VAu<sub>8</sub> (space group I4/mmm, #139), (110) slab, 6.2-Å-thick slab by PBEsol+DMFT (remark: not the ground state) → maximum PM-phase persistent d-shell moment 3.166 Bohr magnetons, largest instantaneous d-shell magnetic moment 3.361 Bohr magnetons
Cs<sub>3</sub>KNa<sub>4</sub>Se<sub>2</sub>Te<sub>2</sub> (space group I4mm, #107) by hybrid DFT (HSE06) (remark: doubtful: it includes the strain energy of another functional's geometry) → ΔH<sub>mix</sub> relative to K<sub>2</sub>Na<sub>2</sub>SeTe (P4mm) and Cs<sub>2</sub>Na<sub>2</sub>SeTe (P4mm) 4.424 meV atom⁻¹
La<sub>3</sub>PSe<sub>2</sub> (space group C2/m, #12), (010) slab, 12.7-Å-thick slab by r2SCAN+SOC → WF 2.46 eV
BiGaTeO<sub>6</sub> (space group P312, #149), (11-20) slab, 7.8-Å-thick slab by HSEsol+SOC → valence band maximum below the vacuum level 7.86 eV
InAl3N4 (space group R3m), (11-20) surface, 4.8 Å film by hybrid DFT (HSE06) → valence band maximum below the vacuum level 5.66 eV
Mg<sub>4</sub>VO<sub>5</sub> (space group I4/m, #87), (001) slab, 4.2-Å-thick slab by DFT (PBEsol) (remark: not the ground state) → surface energy per unit area 1.05 J/m2
Co<sub>3</sub>Pt<sub>2</sub>Al, film, in (110) orientation,, thickness ≈ 8 Å, indexed as {110} in the underlying tetragonal cell, Ti substituted for the outermost Al by DFT (PBEsol) → DOS within ~0.2 eV of E<sub>F</sub> 1.280 states/eV per atom, spin polarization around the Fermi energy -53.05 %, maximum local spin moment 2.046 Bohr magnetons
RhCo<sub>2</sub>Al<sub>3</sub> (space group P4/mmm, #123), (110) slab, 4.1-Å-thick slab by HSEsol (remark: doubtful: it includes the strain energy of another functional's geometry) → surface energy per unit area 2.14 J/m2
GaAl<sub>3</sub>As<sub>4</sub> (space group I-42m, #121), Cd dopant on an Al site (site 1 of 2), sublattice concentration 1/12 by LAK (remark: doubtful) → total magnetic moment per cell 0.332 Bohr magnetons, maximum local spin moment 0.039 Bohr magnetons
HgCdSTe (space group R3m, #160), As dopant on a S site, sublattice concentration 1/7 by r2SCAN+D4 (remark: doubtful: it includes the strain energy of another functional's geometry) → substitutional energy 1.26 eV
Co<sub>3</sub>In<sub>2</sub>O<sub>8</sub> (space group C2/m, #12) by HISS → magnetic moment per atom 0.08 μB per atom
CdHg3Se4 (space group P-43m) by hybrid DFT (HSE06) → calculated E<sub>gap</sub> 0.25 eV
Al<sub>12</sub>Si (space group Im-3, #204) by r2SCAN+D3(BJ) → E<sub>form</sub> 0.13 eV/atom
CsMgTlF4 (space group I4mm), neutral F vacancy (2-fold site), 35-atom cell, from the pure elements by DFT-LDA (remark: doubtful) → ΔE<sub>f</sub> 5.94 eV
Ni2DyGe2 (space group I4/mmm) by DFT (r2SCAN) → calculated E<sub>gap</sub> 0.00 eV
Ca2ZrSnP2N2 (space group P2/m) by hybrid DFT (HSE06) (remark: doubtful: it includes the strain energy of another functional's geometry) → ΔH<sub>mix</sub> relative to Ca<sub>2</sub>ZrSnN<sub>4</sub> (P2/m) and Ca<sub>2</sub>ZrSnP<sub>4</sub> (P2/m) 332.9 meV atom⁻¹